DFT results

PET-OMat-S (machine-learned potential) gives Ta5Nb3C8 (R-3m) a GH of 174.2 GPa, an isotropic Young's modulus in the Voigt–Reuss–Hill (VRH) scheme of 438.4 GPa, a C11 of 522.0 GPa, a C12 of 174.6 GPa, a C13 of 210.5 GPa and a C33 of 486.4 GPa.

DFT (PBEsol) gives SrPb2Te3 (P-3m1) a bulk modulus K of 41 GPa.

mBEEF gives the point defect Si_Al (site 2 of 3) in orthorhombic MnAl6 (4.17% Si) an electronic DOS in a window of about ±0.4 eV centered on the Fermi energy of 0.291 states/eV per atom.

hybrid DFT (HSE06) gives a (11-20) film of WTi2VC4 (about 8 Å thick, with Ta for the outermost Ti) a computed energy band gap of 0.00 eV.

DFT (PBEsol) predicts that the neutral point defect H_i in Mg10LaPd2 (P-1) (26-atom cell) (remark: doubtful: it relaxed to a cell whose proportions differ from the given one's by over 8%) has an electronic DOS in a window of about ±0.4 eV centered on the Fermi energy of 0.485 states/eV per atom.

DFT (r2SCAN) gives YCo2P2 (P4/nmm) an a-axis length of 3.914 Å and a unit-cell edge length c of 8.974 Å.

DFT (PBEsol) gives the neutral point defect Mn_N in CrMn2InN (Cmmm) (30-atom cell) (remark: doubtful) an average outward displacement of the defect's nearest neighbors of 0.189 Å and a maximum host-atom displacement Δr_max of 0.357 Å.

PET-MAD-S 1.6 (machine-learned potential) predicts that the LiBaAlF6(11-20) surface (P312) (10.3 Å film) has a surface energy σ of 0.60 J m⁻².

HISS+SOC gives the LaAgOSe(101) surface (P4/nmm) (11.2 Å film) (remark: doubtful: it includes the strain energy of another functional's geometry) a surface energy σ of 0.78 J m⁻².

hybrid DFT (HSE06) gives a neutral N vacancy in MgBe2N2 (P-3m1) (45-atom cell) a computed largest eigenvalue gap in the neighborhood of the Fermi level of 2.930 eV, a computed occupied-unoccupied gap of 1.037 eV, a total spin magnetic moment of the cell of 1 μ_B and a maximum local spin moment of 0.072 μ_B.

DFT (PBEsol) predicts that the point defect Ge_Ga in gallium orthovanadate (Cmcm) (1 in 6) has a total spin magnetic moment of the cell of 0.972 μ_B and a maximum local spin moment of 0.144 μ_B.

hybrid DFT (HSE06) predicts that SrCuAs (P6_3/mmc) has a computed energy band gap of 0.53 eV.